Computed values

formula & symmetry & functional & calculated absorption onset relative to the band gap [eV] & direct optical absorption onset E_onset at 10 μm⁻¹ [eV] & direct absorption coefficient at 589 nm [per μm] & ideal solar cell efficiency for a 0.5 μm thick absorber with direct absorption only [%] \\
\hline
La3O6Pd & No. 148 & r2SCAN shifted to the HSE06 gap & 0.00 & 2.76 & 0.00 & 4.4 \\
P7Sr & No. 14 & r2SCAN shifted to the HSE06 gap & 0.35 & 2.47 & 2.1 & 17.8 \\
Cl3Y2 & No. 12 & r2SCAN+rVV10 shifted to the HSE06 gap & 0.12 & 1.42 & 19 & 29.7 \\
CsCu5Se3 & No. 51 & r2SCAN shifted to the HSE06 gap & 0.36 & 1.79 & 18 & 24.2 \\
K2Pt(H2O2)(CN)4 & No. 15 & r2SCAN shifted to the HSE06 gap & 0.00 & 2.46 & 0.00 & 13.5 \\
CsNpRbS3 & No. 15 & r2SCAN+rVV10 shifted to the HSE06 gap & 0.17 & 2.43 & 0.00 & 14.5 \\
Tl3AsSe4 & Pnma & r2SCAN+rVV10 shifted to the HSE06 gap & 0.26 & 2.16 & 9.7 & 25.8 \\
CoKO3Rb & No. 11 & r2SCAN+U shifted to the HSE06 gap & 0.31 & 2.81 & 0.00 & 11.1 \\
Ag2F8HgSn & No. 10 & r2SCAN shifted to the HSE06 gap & 0.40 & 4.87 & 0.00 & 4.4 \\
LiGeSbTe3 & P3m1 & r2SCAN shifted to the HSE06 gap+SOC & 0.08 & 1.29 & 90 & 21.7 \\
Br6PbTc & No. 12 & r2SCAN+rVV10 shifted to the HSE06 gap & 0.04 & 2.41 & 0.00 & 14.7 \\
Ac2HfN2O2 & No. 139 & r2SCAN shifted to the HSE06 gap & 0.17 & 4.39 & 0.00 & 14.4 \\
O13Pb7Te & No. 160 & r2SCAN shifted to the HSE06 gap & 0.53 & 3.58 & 0.00 & 7.5 \\
BaS3Ti & No. 9 & r2SCAN shifted to the HSE06 gap & 0.37 & 1.87 & 20 & 23.1 \\
Pu2ScTe6Tl3 & No. 12 & r2SCAN+rVV10 shifted to the HSE06 gap & 0.33 & 2.40 & 6.9 & 24.0 \\
AcCsO7W2 & No. 123 & r2SCAN+U shifted to the HSE06 gap & 0.44 & 2.92 & 1.4 & 15.7 \\
BiCsMgTe3 & No. 11 & r2SCAN+rVV10 shifted to the HSE06 gap & 0.27 & 2.45 & 0.00 & 15.0 \\
CsSrCo2Br8 & P-1 & r2SCAN+U+rVV10 shifted to the HSE06 gap & 0.00 & 3.82 & 7.5 & 30.5 \\
Li2NaNp3Se6 & No. 12 & r2SCAN shifted to the HSE06 gap & 0.16 & 2.14 & 8.7 & 27.4 \\
MnInWO6 & P42nm & r2SCAN+U shifted to the HSE06 gap & 0.06 & 2.59 & 0.00 & 12.8 \\
PdSiSe3 & C2/m & r2SCAN+rVV10 shifted to the HSE06 gap & 0.28 & 2.37 & 0.76 & 16.9 \\
Na2Po2Zn & No. 72 & r2SCAN+rVV10 shifted to the HSE06 gap & 0.05 & 2.37 & 4.2 & 28.3 \\
Co3Se4V & No. 160 & r2SCAN shifted to the HSE06 gap & 0.00 & 1.83 & 24 & 28.3 \\
AgAs2Cs4Cu & No. 12 & r2SCAN+rVV10 shifted to the HSE06 gap & 0.22 & 2.40 & 3.6 & 23.2 \\